With the learned potential PET-MAD (on structures that it relaxed and DFT didn't), we obtain for Ca2PBr in R-3m, no. 166 (ion: Ca, by: vacancy) a vacancy-mediated Ca migration barrier (MLIP) of 0.87 eV and a Ca vacancy migration barrier for 3D diffusion (machine-learning potential) of 2.45 eV.